According to r2SCAN, cubic Th₃Co₃Sb₄ [I4̄3d] has a ΔE_f of -0.71 eV atom⁻¹.
According to r2SCAN, HgTiTe2 [P63/mmc] has a ΔE_f of -0.57 eV atom⁻¹.